compound, method, defect relaxation energy for the first captured electron [eV], effective U [eV], EB [eV]
threefold-coordinated oxygen vacancy adjacent to Al in polar HfO₂ at Δμ(O) = −3.9 eV, HSE, 1.18, 0.237, 1.33